PBEsol run on Al₂CuCo (P4/mmm, no. 123), neutral copper monovacancy (V_Cu), periodic cell with 32 atoms (remark: doubtful) finished: net spin magnetization integrated over the cell = 2.383 μB